Computed values

PuGe3 (Pm-3m, #221) by DFT-LDA (remark: not the ground state) → volume 17.8 Å³/atom
Si3Ge5 (P-43m) by PET-OMat-S (machine-learned potential) → volume 22.4 Å³/atom